Computed values

Crystal; System; Functional; Remark; Result
an O dangling bond (backed by one Al) near the interface of amorphous Al2O3 on monolayer WSe2; 1.2 Å into the amorphous Al2O3 from interface 2; HSE06+D3(BJ); "one site in one model; one charge is only metastable; the defect moves or rebonds away from this site; this method missed its lab check; includes rebonding"; "vertical level above valence band of monolayer WSe2 (charge 0 to -1) 1.42 eV; mass-weighted atomic displacement on charge capture or emission, ΔQ (0/-1) 7.4 amu^½ Å"
V_O near the a-HfO2/1L-WSe2 interface; at a depth of 4.2 Å in amorphous HfO2 from interface 2, 3-fold coordinated by Hf; HSE06+D3(BJ); "one site in one model; a metastable level; not converged with the cell's size; this method missed its lab check; includes rebonding"; "vertical level above valence band of monolayer WSe2 (charge 0 to +1) 0.32 eV; relaxation energy after the vertical transition from charge 0 to +1 1.06 eV; mass-weighted atomic displacement on charge capture or emission, ΔQ (+1/0) 10.1 amu^½ Å"